Computed values

Calculations on the gas-phase reaction Zn(vinyl)2 → Zn(vinyl) + vinyl with r²SCAN-D4//PBE0-D3(BJ) (remark: not checked against measurements) yield a bond dissociation enthalpy at 298 K of 318.6 kJ/mol.

With PBE0-D3(BJ), we obtain for the gas-phase reaction SeCl(SMe) → SeCl + SMe a Se-S distance to the leaving ligand in the reactant of 2.130 Å, a total Wiberg-Mayer bond order to the leaving ligand of 1.13, a relaxed force constant of the bond that breaks of 252 N/m, a Bader charge on the leaving ligand in the reactant of -0.03 e and an electronic dissociation energy to unrelaxed fragments of 268 kJ/mol.

With HSE06 on r²SCAN geometries, we obtain for an O atom (bonded to 1 In, 1 Ga and 2 Zn; 3.44 Å from the defect) at interstitial H (charge +1; as a hydroxyl; nearest metals Ga at 2.4 Å, Ga at 2.4 Å, Ga at 2.7 Å, Ga at 2.8 Å and Ga at 3.2 Å) in amorphous In-Ga-Zn oxide (In:Ga:Zn = 1:2:1) (remark: such values missed their lab check; a learned potential made the glass; includes a lasting rearrangement of the glass) a quadrupole coupling C_Q of ¹⁷O of -3.04 MHz.

Calculations on S replacing Ru at the coincidence interface between RuAl(110) and Ti(0001) (substituting on the most compressed Ru site, one solute atom per 1.26 nm², matched at 10:18 surface cells, rotated by 5.3°, Ti strained by -2.2% and -4.2%) with r²SCAN (remark: not checked against measurements; an idealized interface, with no sites tried inside the Ti) yield a segregation energy from a substitutional site in bulk RuAl (negative if bound) of -0.17 eV.

Calculations on outward diffusive transport of C at the mixed Co–Si termination of CoSi(100) (carbon at 1.3 atoms per nm², moving from its lowest energy minimum at depths of 2.15 to 4.3 Å to its lowest at depths up to 2.15 Å) with BEEF-vdW on rescaled rev-vdW-DF2 geometries (remark: not checked against measurements) yield an overall barrier (without zero-point energy) of 0.31 eV.

Calculations on substitutional Zr on the Si site neighboring an O vacancy defect (ZrSi–VO) in α-quartz SiO2 (charge +2, atom: Zr with 6 O at 1.89 to 2.64 Å, part of the defect) with r²SCAN yield a Bader charge of Zr (ground state) of 2.61 e.

With PBE0-D3(BJ)/SMD//B3LYP-D4, we obtain for the reaction of F⁻ with the GeH(GeH3)2–H cluster model of Ge that breaks the Ge–H bond in water (adduct-free direct pathway, 1 M etchant, 4 added explicit waters) (remark: this method missed its lab check) a Gibbs energy of the reactant complex relative to the separated reactants (25 °C) of 31.1 kJ/mol, a Gibbs energy of the transition state relative to the separated reactants (Ge-F forms, Ge-H breaks and H transfer, 25 °C) of 161.7 kJ/mol and a Gibbs energy of the product complex relative to the separated reactants (25 °C) of 62.6 kJ/mol.

Calculations on AlN (wurtzite), B content 12.5% and La content 12.5% of cation sites (stress-free, Al36B6La6N48 SQS supercell, one configuration) with GGA-PBEsol yield a static permittivity perpendicular to c (at fixed strain) of 13.26 and a static permittivity along c (at fixed strain) of 14.69.